Simulation summary

Task: estimate the PET-MAD-S 1.6 (machine-learned potential) result for the BaIr₂B₂(101) surface [I4/mmm, no. 139] (7.4 Å film).
Answer: surface energy 1.41 J/m2